First-principles data

According to LDA, YBrClI in P-1 (+0.5% uniaxial strain along [010]) has a me* of 1.26 m₀.
According to r²SCAN-L, Ge1 N1 Ti2 in R-3m, #166 has an E_form of -1.16 eV atom⁻¹.
At the HSE06 level, Sc3ZnC in Cmcm (on the lattice of Sc3ZnO) shows an electronic density of states near the Fermi level (within about 0.2 eV) of 0.774 states/eV per atom.
At the HSE06 level, Ba4 Ga1 in I4/m, #87 shows a cell volume per atom of 51.9 Å^3/atom.
At the PET-OMat-S (machine-learned potential) level, WCrCo6 in Pmm2 shows a cell volume per atom of 11.1 Å^3/atom.
According to PET-OMat-S (machine-learned potential), Co5 Ta4 in I4/mmm, #139 has a lowest zone-center optical phonon frequency (negative if imaginary) of 78.77 cm-1.
At the vdW-DF-cx level, VS in P63mc shows an electronic density of states near the Fermi level (within about 0.2 eV) of 0.902 states/eV per atom, a mean Fermi speed of 2.197 10⁵ m/s, a spin polarization near the Fermi level of 34.51 % and a maximum local spin moment of 2.469 μ_B.
At the PBEsol level, CaPb3 in Pm-3m (-3% biaxial strain in the (001) plane) (remark: without LO-TO splitting) shows an ω_max(Γ) of 165 cm-1.
According to HSE06, Hg1 Mg2 S2 Te1 in P3m1, #156 (-0.5% uniaxial strain along [0001]) has a calculated bandgap of 0.40 eV.
According to r2SCAN, Al5 Co1 Nb1 Ru5 in I-4m2, #119 (at 9 GPa) has a cell volume per atom of 12.9 Å^3/atom.
At the PBEsol level, Cr1 F7 Na2 Ni1 in Imma, #74 (-0.5% biaxial strain in the (001) plane) shows a maximum local spin moment of 2.838 μ_B, a strain energy of 0.438 meV/atom and a mean in-plane stress σ∥ (positive = tensile) of -0.697 GPa.
At the HSE06 level, tantalum digermanide (TaGe2) in Pnma, #62 (+0.5% uniaxial strain along [100]) shows an electronic density of states near the Fermi level (within about 0.4 eV) of 0.363 states/eV per atom.
According to AM05+SOC, PdRu6Sn4 in P3m1 (at 9 GPa) has a calculated bandgap of 0.00 eV.
At the LDA level, S2 Se2 Sn1 Zr1 in P3m1, #156 (+1.2% biaxial strain in the (0001) plane) shows a calculated smallest valence-to-conduction band gap at the same k-point of 1.209 eV.
At the mBEEF level, CaSbO3 in R-3 shows a median photon energy of the optical transitions of 6.218 eV.
At the r2SCAN level, Cd7 Mg1 Se1 Te7 in Pmm2, #25 shows a calculated smallest valence-to-conduction band gap at the same k-point of 1.243 eV.
According to MN12-SX, 6H-zinc monosulfide (+1.5% uniaxial strain along [11-20]) has a calculated smallest valence-to-conduction band gap at the same k-point of 3.076 eV. As measured, unstrained ZnS (6H, P63mc) has a band gap of 3.84 eV.
At the DSH level, CH3N3O2Se in P-1, #2 (at 8 GPa) shows a calculated smallest valence-to-conduction band gap at the same k-point of 6.653 eV.
According to LDA+U, CuNb2O6 in P42/mnm has a maximum local spin moment of 0.682 μ_B.
At the HSE06+D3(BJ) level, Bi2 S4 Sr1 in Cmcm, #63 shows a calculated bandgap of 1.58 eV.
According to r2SCAN, Al1 Au1 B2 V4 in P-6m2, #187 has an electronic density of states near the Fermi level (within about 0.2 eV) of 0.432 states/eV per atom, a shear modulus (VRH average) of 96.74 GPa, an E_Hill of 244.9 GPa, an elastic stiffness constant C11 of 298.6 GPa, an elastic stiffness constant C12 of 107.6 GPa and an elastic stiffness constant C13 of 111.3 GPa.
At the r²SCAN+rVV10 level, Mo3 Te8 V1 in Imm2, #44 shows a cell volume per atom of 25.6 Å^3/atom.
According to r2SCAN, Si2BGe in C2/m (remark: doubtful: a label or description may not fit the structure that was computed) has an E_form of 0.92 eV atom⁻¹.
According to HSE06, Br1 Cl5 Cs2 Mn1 in I4mm, #107 (spins up-up-down) has a total magnetic moment per atom of 0.11 μB/atom.
According to MACE-MPA-0 (machine-learned potential), RhNiZnGa in F-43m (+2.4% biaxial strain in the (110) plane) has a cell volume per atom of 13.5 Å^3/atom.
According to SevenNet-0 (machine-learned potential), Rb3 Si1 Te3 in C2/m, #12 has a lowest zone-center optical phonon frequency (negative if imaginary) of 29.23 cm-1.
At the HSE06 level, Hg3 Mg1 S2 Se2 in R-3m, #166 shows an electronic density of states near the Fermi level (within about 0.2 eV) of 0.247 states/eV per atom.
According to GW (G0W0@r²SCAN), Ca2 I6 Mn1 in P-31m, #162 has a calculated bandgap of 4.86 eV.
According to BLYP, Ir1 Mn2 O4 in Imma, #74 (Imma order with 62% unlike pairs) (remark: not the ground state) has an electronic density of states near the Fermi level (within about 0.4 eV) of 0.667 states/eV per atom, a spin polarization near the Fermi level of -38.35 % and a maximum local spin moment of 4.213 μ_B.
According to WC, aluminium (Al) has a calculated bandgap of 0.00 eV. In the lab, it shows a band gap of 0 eV (a metal, no gap).
According to r2SCAN, Nb1 Ni1 in P4/mmm, #123 (on the lattice of NbPd) has a total magnetic moment per atom of 0.11 μB/atom.
According to BLYP+D3(BJ), Mg3 S1 Se1 Te1 in Imm2, #44 has a lowest zone-center optical phonon frequency (negative if imaginary) of 49.82 cm-1.